First-principles data

With r2SCAN+rVV10, we obtain for P on Mo's site in 2H-MoTe2 [P63/mmc] (remark: this charge state isn't settled) a Bader charge of the P atom (defect charge +1) of -0.33 e.
With r²SCAN, we obtain for P_Cd in zinc-blende CdS a Bader charge of the P atom (defect charge +3) of 1.41 e and a Bader charge of the P atom (defect charge +1) of 0.81 e.
With r²SCAN, we obtain for P on N's site in wurtzite InN [P63mc] a Bader charge of the P atom (defect charge 0) of -1.09 e.
Calculations on P_i in beta-Si3N4 [P63/m] with r²SCAN yield a Bader charge of the P atom (defect charge +2) of 0.99 e, a Bader charge of the P atom (defect charge +1) of 0.46 e, a Bader charge of the P atom (defect charge 0) of -0.13 e, a Bader charge of the P atom (defect charge -1) of -0.73 e and a Bader charge of the P atom (defect charge -3) of -1.87 e.
Calculations on P_i in ferroelectric orthorhombic HfO2 with r²SCAN yield a Bader charge of the P atom (defect charge +5) of 3.80 e, a Bader charge of the P atom (defect charge +3) of 2.48 e, a Bader charge of the P atom (defect charge +1) of 1.08 e, a Bader charge of the P atom (defect charge -1) of -0.22 e and a Bader charge of the P atom (defect charge -3) of -1.35 e.
With r²SCAN, we obtain for P_O in α-Al2O3 [R-3c] a Bader charge of the P atom (defect charge +7) of 3.90 e, a Bader charge of the P atom (defect charge +5) of 2.16 e, a Bader charge of the P atom (defect charge +4) of 1.50 e, a Bader charge of the P atom (defect charge +3) of 0.67 e, a Bader charge of the P atom (defect charge +1) of -0.96 e and a Bader charge of the P atom (defect charge 0) of -1.65 e.
With r²SCAN, we obtain for P_Pb in Pb2ZrTiO6 [R3m] (lattice site of multiplicity 3 and Wyckoff letter a, bonded to 9 O, bond lengths averaging 2.77 Å) (remark: this charge state isn't settled) a Bader charge of the P atom (defect charge +3) of 3.87 e, a Bader charge of the P atom (defect charge +1) of 2.31 e and a Bader charge of the P atom (defect charge -1) of 1.11 e.
Calculations on P on O's site in wurtzite BeO [P63mc] with r²SCAN yield a Bader charge of the P atom (defect charge +5) of 2.31 e, a Bader charge of the P atom (defect charge +2) of -0.18 e, a Bader charge of the P atom (defect charge +1) of -0.95 e, a Bader charge of the P atom (defect charge 0) of -1.64 e and a Bader charge of the P atom (defect charge -1) of -2.32 e.
Calculations on P on Se's site in gamma-InSe [R3m] (on the 3a site with 3 In neighbours at a mean 2.65 Å) with r2SCAN+rVV10 yield a Bader charge of the P atom (defect charge 0) of -0.75 e and a Bader charge of the P atom (defect charge -1) of -0.80 e.
Calculations on interstitial P in 2H-MoSe2 [P63/mmc] with r2SCAN+rVV10 (remark: this charge state isn't settled) yield a Bader charge of the P atom (defect charge +1) of -0.24 e.
With r²SCAN, we obtain for P_Li in ferroelectric LiNbO3 a Bader charge of the P atom (defect charge +4) of 3.74 e, a Bader charge of the P atom (defect charge +2) of 2.31 e and a Bader charge of the P atom (defect charge 0) of 1.39 e.
Calculations on P_S in 3R-MoS2 (lattice site of multiplicity 3 and Wyckoff letter a, bonded to 3 Mo, bond lengths averaging 2.40 Å) with r2SCAN+rVV10 yield a Bader charge of the P atom (defect charge -1) of -0.48 e.
Calculations on P_Sb in zinc-blende AlSb with r2SCAN+rVV10 yield a Bader charge of the P atom (defect charge 0) of -2.14 e.
Calculations on P_Si in zinc-blende GeSi with r²SCAN yield a Bader charge of the P atom (defect charge +1) of -0.61 e.
With r²SCAN, we obtain for P_Zr in HfZrO4 [P21] (alloy with an ordered atomic arrangement) a Bader charge of the P atom (defect charge +1) of 3.83 e and a Bader charge of the P atom (defect charge -1) of 2.30 e.
Calculations on P on Li's site in ferroelectric LiTaO3 [R3c] with r²SCAN yield a Bader charge of the P atom (defect charge +4) of 3.72 e and a Bader charge of the P atom (defect charge +2) of 2.53 e.
Calculations on a neutral P atom on C's site in (000-1) face of 4H-SiC terminated by hydrogen (simulation cell of area 0.98 nm²) with r2SCAN+rVV10 (remark: charges from the smooth valence density) yield a Bader charge of the P atom (in the top atomic layer) of -1.26 e and a Bader charge of the P atom (in the top atomic layer, without that site's H) of -1.73 e.
With r²SCAN, we obtain for P_Pb in tetragonal PbTiO3 [P4mm] a Bader charge of the P atom (defect charge +3) of 3.84 e and a Bader charge of the P atom (defect charge +1) of 2.30 e.
Calculations on P_B in Al7BN8 [Cm] (alloy with an ordered atomic arrangement) with r²SCAN yield a Bader charge of the P atom (defect charge +2) of 3.49 e, a Bader charge of the P atom (defect charge 0) of 1.97 e and a Bader charge of the P atom (defect charge -2) of 0.49 e.
Calculations on P_C in diamond (C) with r²SCAN yield a Bader charge of the P atom (defect charge +1) of 3.28 e.